Calculated properties

1. PdCuZn2 (P4/mmm), In-for-Pd substitution, site fraction 1/8: BEEF-vdW (remark: doubtful) substitution energy 1.7 eV
2. Zr4MoIn3 (P4/mmm), Hf substituting for Zr (13-fold site), 1 in 16: WC (remark: doubtful: it includes the strain energy of another functional's geometry) substitution energy 0.0 eV
3. NbIr7 (Fm-3m), Ag substituting for Ir (next to 12 Ir), 1 in 28: SevenNet-0 (machine-learned potential) substitution energy 1.2 eV
4. Sc2GaAl2N5 (R3m), Ge-for-Al substitution (site 2 of 2), site fraction 1/8: optB86b-vdW (remark: doubtful: it includes the strain energy of another functional's geometry) substitution energy 3.9 eV
5. CuHf2Bi3 (P-4m2), As-for-Bi substitution (8-fold site), site fraction 1/12: PET-MAD-S 1.6 (machine-learned potential) substitution energy -0.9 eV
6. In6Al2P5As3 (P1), Sn-for-P substitution (site 3 of 5), site fraction 1/10: r²SCAN+D3(BJ)-ATM (remark: doubtful: it includes the strain energy of another functional's geometry) substitution energy 1.8 eV
7. Pd3Se2 (Cmcm), S-for-Se substitution (8-fold site), site fraction 1/12: TM (remark: doubtful: it includes the strain energy of another functional's geometry) substitution energy 0.2 eV
8. chalcopyrite copper gallium ditelluride (I-42d), Pb-for-Ga substitution, site fraction 1/8: LDA (remark: doubtful: it includes the strain energy of another functional's geometry) substitution energy 1.2 eV
9. Nb3WSeTe7 (Cm), Ta-for-Nb substitution (site 2 of 3), site fraction 1/9: optB88-vdW (remark: doubtful: it includes the strain energy of another functional's geometry) substitution energy 0.3 eV
10. rhombohedral barium metatitanate (R3m), Mg-for-Ti substitution, site fraction 1/7: WC (remark: doubtful: it includes the strain energy of another functional's geometry) substitution energy 5.6 eV
11. strontium scandate (Cmcm), Pb-for-Sc substitution, site fraction 1/12: HSE06 substitution energy 8.2 eV
12. MgRu2Ge2 (I4/mmm), Pb substituting for Mg, 1 in 5: SevenNet-0 (machine-learned potential) substitution energy 1.2 eV
13. Ta2Co (I4/mcm), Cr-for-Co substitution, site fraction 1/8: r²SCAN+rVV10 substitution energy 1.7 eV
14. Ta2NbN3 (P63/mmc), Ti-for-Ta substitution, site fraction 1/16: PBEsol substitution energy -1.0 eV
15. wurtz-stannite Ag2CdGeS4, W-for-Ag substitution, site fraction 1/8: rev-vdW-DF2 (remark: doubtful: it includes the strain energy of another functional's geometry) substitution energy 2.4 eV
16. Ba2Mg4In3Ga (C222), Ag-for-In substitution (5-fold site), site fraction 1/9: SOGGA (remark: doubtful: it includes the strain energy of another functional's geometry) substitution energy 0.4 eV
17. Pd5CuIn2 (Pbam), Pt substituting for Cu, 1 in 4: SG4 (remark: doubtful: it includes the strain energy of another functional's geometry) substitution energy 0.2 eV
18. ordered Mg0.5Cd0.5Te (P1), Hg-for-Cd substitution (site 1 of 2), site fraction 1/8: PBEsol substitution energy 0.5 eV
19. Sn3ZnO4 (Amm2), Cd-for-Zn substitution (site 1 of 2), site fraction 1/4: MACE-MPA-0+D3(BJ) (machine-learned potential) substitution energy 0.2 eV
20. WSnS4 (P-3m1), P-for-S substitution (site 3 of 4), site fraction 1/24: N12 (remark: doubtful: it includes the strain energy of another functional's geometry) substitution energy 1.4 eV
21. cubic double perovskite strontium aluminum niobate, Sb-for-Nb substitution, site fraction 1/4: PBEsol substitution energy 5.1 eV
22. ZrTiSi2O8 (Cm), Ta-for-Ti substitution, site fraction 1/4: PBEsol substitution energy 1.5 eV
23. anhydrite III (anhydrous calcium sulfate) (P6422), vanadium-for-S substitution, site fraction 1/6: r²SCAN+D3(BJ) substitution energy 0.0 eV
24. YZr2N3 (I4/mmm), O-for-N substitution (next to 1 Y and 5 Zr), site fraction 1/15: r²SCAN+rVV10 (remark: doubtful) substitution energy -1.7 eV